Simulation summary

Compound	Symmetry	Case	Method	Isotropic ⁹Be hyperfine coupling a [MHz]	Axial ⁹Be hyperfine coupling b (A∥ = a + 2b) [MHz]	Quadrupole coupling eQVzz/h of ⁹Be [MHz]	Net spin on the atom (in its Voronoi cell) [electrons]
wurtzite gallium nitride	P63mc	boron-on-gallium substitution next to a beryllium-on-gallium substitution, charge 0, spin 1/2, about Cs symmetry, nucleus: Be with 3 N at 1.70 to 1.71 Å, part of the defect, 2.83 Å from the atom with the most spin	r2SCAN on HSE06 geometries	0.80	-0.42	2.07	0.004